Calculated properties

Task: estimate the r²SCAN result for Pt2Bi3Te (space group P3m1, No. 156).
Answer: volume 27.2 Å³/atom

Q: What does HSE06 give for Ba3SrNb2O9 (space group P-3m1, No. 164)?
A: The calculated band gap is 4.44 eV.